Computed values

- SrCu2O3 in Pmmn, no. 59, -0.8% biaxial strain in the (010) plane: PBEsol longest O bond length in the first coordination shell 1.946 angstrom, strain along the (010) plane normal 0.507 %
- Ta6O in C2/m, no. 12, at 6 GPa: r2SCAN longest O bond length in the first coordination shell 2.303 angstrom, volume change -2.573 %
- brannerite-type zinc metavanadate in C2/m, no. 12, -3% biaxial strain in the (010) plane: r2SCAN longest O bond length in the first coordination shell 1.859 angstrom, strain along the (010) plane normal 2.172 %
- cuprous oxide in Imma, no. 74, +0.5% biaxial strain in the (010) plane: r2SCAN longest O bond length in the first coordination shell 1.867 angstrom, strain along the (010) plane normal -0.129 %
- YLuH2O2S2 in Pm, no. 6, +2.4% biaxial strain in the (001) plane: r2SCAN longest O bond length in the first coordination shell 0.973 angstrom, strain along the (001) plane normal -1.886 %
- MnO in Cm, at 2 GPa: r2SCAN longest O bond length in the first coordination shell 2.025 angstrom, volume change -1.662 %
- C13H10N4O5 in C2, no. 5, at 1.5 GPa: r²SCAN+D3(BJ) longest O bond length in the first coordination shell 1.234 angstrom, volume change -6.987 %
- Cu2InAlO4 in P2/m, no. 10, at 1.5 GPa: PBEsol longest O bond length in the first coordination shell 2.181 angstrom, volume change -0.990 %
- Ag2Mo2O7 in P-1, -1% biaxial strain in the (100) plane: HSE06 longest O bond length in the first coordination shell 2.058 angstrom, strain along the (100) plane normal 0.462 %
- CdBiAsO5 in P-1, +3% biaxial strain in the (001) plane: r2SCAN longest O bond length in the first coordination shell 2.456 angstrom, strain along the (001) plane normal -1.786 %
- Sn2SeSO10 in C2, no. 5, at 1.5 GPa: HSE06 longest O bond length in the first coordination shell 1.919 angstrom, volume change -2.377 %
- ramsdellite TiO2 in Pnma: HSE06 longest O bond length in the first coordination shell 2.064 angstrom
- nitrosyl chloride in Pnma, no. 62, at 2 GPa: HSE06+D3 longest O bond length in the first coordination shell 1.113 angstrom, volume change -12.73 %
- C16H11BrO in P21/c, no. 14, at 1 GPa: HSE06+D3 longest O bond length in the first coordination shell 1.213 angstrom, volume change -7.335 %
- Lu4CO3 in Cmmm, no. 65, -3% biaxial strain in the (001) plane: r2SCAN longest O bond length in the first coordination shell 2.390 angstrom, strain along the (001) plane normal 1.870 %
- Co2PdSiO4 in Fmm2, no. 42: r2SCAN longest O bond length in the first coordination shell 1.640 angstrom
- triclinic bismuth niobate, +0.5% biaxial strain in the (010) plane: r2SCAN longest O bond length in the first coordination shell 2.370 angstrom, strain along the (010) plane normal -0.349 %
- C6H11NO2 in Pna21, no. 33, at 6 GPa: r²SCAN+D3(BJ) longest O bond length in the first coordination shell 1.259 angstrom, volume change -14.97 %
- AsOFCl2 in P21/c, no. 14, at 1 GPa: r²SCAN+D3(BJ) longest O bond length in the first coordination shell 1.619 angstrom, volume change -7.184 %
- Ba4NiBiO8 in Cmmm: r2SCAN longest O bond length in the first coordination shell 2.153 angstrom
- WTeO6 in Cmmm, no. 65, -0.8% biaxial strain in the (100) plane: r2SCAN longest O bond length in the first coordination shell 1.926 angstrom, strain along the (100) plane normal 0.267 %
- CHN5O3 in Cc, -0.8% uniaxial strain along [001]: HSE06+D3 longest O bond length in the first coordination shell 1.218 angstrom
- C15H26O3S in P1, at 1.5 GPa: rVV10 longest O bond length in the first coordination shell 1.550 angstrom, volume change -9.155 %
- C6H5ClN2O2 in Pc, no. 7, at 2 GPa: rVV10 longest O bond length in the first coordination shell 1.274 angstrom, volume change -10.28 %
- Gd3RuO7 in Cmcm, no. 63: PBEsol longest O bond length in the first coordination shell 2.318 angstrom
- C4H9NO4Se in Pc, no. 7, at 3 GPa: HSE06+D3 longest O bond length in the first coordination shell 1.269 angstrom, volume change -12.32 %
- ZnCuMo2O8 in P-1, no. 2: r2SCAN longest O bond length in the first coordination shell 2.201 angstrom
- MoTlOCl4 in C2, +1% uniaxial strain along [001]: r²SCAN+rVV10 longest O bond length in the first coordination shell 1.696 angstrom, mean ε_trans -0.337 %
- S2As2O9 in P21/c, at 1.5 GPa: r²SCAN+D3(BJ) longest O bond length in the first coordination shell 1.758 angstrom
- tin monoxide in Pca21, no. 29, +3% uniaxial strain along [100]: r²SCAN+rVV10 longest O bond length in the first coordination shell 2.129 angstrom, mean ε_trans -0.189 %
- Bi2TeO6 in Aea2, no. 41, +1.5% biaxial strain in the (001) plane: r2SCAN longest O bond length in the first coordination shell 2.441 angstrom, strain along the (001) plane normal -0.717 %
- Zn4Si3GeO12 in P-1, no. 2, at 7.5 GPa: HSE06 longest O bond length in the first coordination shell 2.143 angstrom, volume change -2.642 %